DFT results

formula; space group; theory; result
RbNiAuF6; I-4; r2SCAN+U; "highest magnetic moment on any atom 1.66 μB; spontaneous magnetization 0.00 T; energetic preference for ferromagnetism over the lowest-lying alternative ordering -10.3 meV per magnetic atom"
Ga2MnNaO5; C2/m; r2SCANh; "r²SCANh bandgap Eg 3.47 eV; Eg,dir − Eg (r2SCANh) 0.06 eV"
AuCl; Cmcm; rev-vdW-DF2; magnetic moment per atom 0.0 μB per atom
La2MnFeO6; R-3; r2SCAN+U; "crystallographic density Dx 6.74 g/cm^3; formation energy with respect to competing phases 44 meV/atom"
AuLiSe4; P2_1/m; r2SCAN+rVV10; formation energy -0.4 eV atom⁻¹
Ca2TcAs2; Ibam; r2SCAN; formation energy -0.9 eV atom⁻¹
CuGdLiI5; P-1; r2SCAN; "crystallographic density Dx 4.80 g/cm^3; formation energy with respect to competing phases 31 meV/atom; cohesive energy (E_coh) 3.15 eV atom⁻¹"
FeMg2Tl4Cl11; Amm2; r2SCAN+U+rVV10; computed E_gap 1.2 eV